Computed values

When a surface Ru atom (bonded to H and 9 Ru, and to Si of the adsorbate; 0.1 Å above the adsorbate-free surface's top heavy atom; one of 3 alike) beside intact adsorbed SiH3 on clean Ru(0001) (areal coverage of 0.99 per square nanometer) is calculated with r2SCAN ΔSCF on r2SCAN+rVV10 geometries (remark: its lab check passed, but had no case like this; at best metastable, as a reacted form is lower), the ruthenium 3d5/2 electron binding energy below the Fermi level after calibration against a single experimental peak is 279.71 eV, the Ru 3d5/2 BE shift from the substrate signal is -0.28 eV, the initial-state component of the Ru 3d5/2 binding energy shift with respect to the substrate line is -0.34 eV and the Ru 3d5/2 core-level shift from the substrate line (final-state part only) is 0.06 eV.